Calculated properties

* free-standing (100) slab of tetragonal (P42/nmc) HfO2 with 8 cation layers, indices for (a, b, c) = (3.6, 3.6, 5.2) Å, 4 H2O(ads) per 37 Å² on each side: r²SCAN+rVV10 (remark: not checked against measurements; it may have no barrier to the lower form; some molecules are loosely bound and turn easily; sensitive to the arrangement of H; only metastable) abs. face-to-face vacuum-level offset 0.58 eV